antifluorite Rb2S (Fm-3m), at 1 GPa by PBE+D3(BJ) → total (electronic + ionic) dielectric constant 6
trigonal S3 Se1 Zn4 (P3m1) by r²SCAN+D4 → total (electronic + ionic) dielectric constant 9
1T-HfS2 (P-3m1), +1.6% biaxial strain in the (0001) plane, other dimensions held by PBE+D3(BJ) → total (electronic + ionic) dielectric constant 30 [experimental value: unstrained HfS2 (CdI2 type, P-3m1): static permittivity = 23.1 (in the basal plane, 298 K, from oscillator fit to reflectance, infrared reflectance)]
rhombohedral Al1 B1 P2 (R3m) by PBEsol → total (electronic + ionic) dielectric constant 11
monoclinic Br3 Cl3 Cs2 Ge2 (Cm) by PBEsol (remark: doubtful) → total (electronic + ionic) dielectric constant 52
monoclinic Mg1 O8 W2 Zn1 (P2), +3% biaxial strain parallel to (001), zero out-of-plane strain by PBE → total (electronic + ionic) dielectric constant 21
NaCl-type RbI by PBE → total (electronic + ionic) dielectric constant 6 [experimental value: static permittivity = 4.94 (rock salt)]
rhombohedral Cd1 Mg1 O6 Sn2 (R3) by PBE → total (electronic + ionic) dielectric constant 12
orthorhombic Mg1 O4 Zn3 (Amm2), uniaxially strained by -1.2% along [010] by PBEsol (remark: doubtful) → total (electronic + ionic) dielectric constant 9
zincblende MgTe by PBE+D3(BJ) → total (electronic + ionic) dielectric constant 8 [experimental value: MgTe (β, wurtzite, P63mc): static permittivity = 6.1]
monoclinic Ge2 S1 Se3 (C2) by PBE → total (electronic + ionic) dielectric constant 10
RbScPBr (R3m) by PBE → total (electronic + ionic) dielectric constant 14